{"compound": "hydrogenated amorphous silicon-carbon alloy (a-SiC:H) with 42 at.% H (model composition Si40C44H60)", "system": "reaction Si-Si + H2 → Si-H + H-Si of one molecule with one Si-Si bond, at one 2.49 Å bond picked for a low product, with the attacked Si bonded to 3 C and 1 Si, and the leaving Si to 1 H, 2 C and 1 Si at angles of 96°, 107° and 119° to the bond, with the molecule beside it, before it reacts", "method": "r2SCAN+rVV10", "remark": "the glass is a bond-switching model", "distance from the attacked Si to the leaving Si [Å]": 2.49, "distance from the attacked Si to the molecule's attacking H [Å]": 2.09, "distance from the molecule's attacking H to the transferred H [Å]": 0.75, "distance from the leaving Si to the transferred H [Å]": 2.60}
{"compound": "amorphous Si:H at 10 at.% H concentration (cell composition H12Si108)", "system": "reaction Si-Si + H2 → Si-H + H-Si of one molecule with one Si-Si bond, at one 2.34 Å bond picked for a low transition state, with the attacked Si bonded to 4 Si, and the leaving Si to 4 Si at angles of 93°, 104° and 139° to the bond, at the transition state", "method": "r2SCAN+rVV10", "remark": "a learned potential made the glass; other bonds change too; the highest of 3 saddles", "distance from the attacked Si to the leaving Si [Å]": 2.35, "distance from the attacked Si to the molecule's attacking H [Å]": 2.61, "distance from the molecule's attacking H to the transferred H [Å]": 0.95, "distance from the leaving Si to the transferred H [Å]": 2.53}